r2SCAN meta-GGA run on InGaZnO₄ in a low-density amorphous state at 5.53 g/cm³, O atom (bonded to 4 In; to 3 In without the defect; 2.91 Å from the defect) at an O vacancy holding one H (charge -1; as H on metal; the missing O was bonded to 1 In, 1 Ga and 1 Zn; nearest metals Zn at 1.8 Å, In at 2.4 Å, Ga at 2.8 Å, In at 2.9 Å and Zn at 3.0 Å) (remark: such values missed their lab check; a learned potential made the glass; metals trap two of the electrons, and in HSE06 such forms are almost never as stable as charge +1; includes a lasting rearrangement of the glass) finished: ¹⁷O C_Q = 1.60 MHz, asymmetry parameter η of the electric field gradient tensor = 0.30